With RPBE, we obtain for B diffusion along a Σ9 symmetric tilt grain boundary in bcc W with (114) boundary plane and [1-10] tilt axis (remark: the same calculation in r2SCAN missed its lab check) a ΔE for moving the solute from its most stable bulk W site to the segregation site (negative = downhill) of -3.87 eV.